Calculated properties

- Os in P63/mmc: DFT-PBE average DOS within approximately ±0.4 eV of the Fermi level 0.603 states/eV per atom